Computed values

According to r2SCAN, the (011) facet of KSb2(PO4)(SO4)2 (P-1, no. 2) (K termination above O) has a mean of the two principal surface stresses (tension positive) of -0.4 N/m. At the r²SCAN+rVV10 level, the (111) facet of SrBiSe2F (P4/nmm, no. 129) (half a plane of F termination above Se) shows a mean of the two principal surface stresses (tension positive) of 0.2 N/m.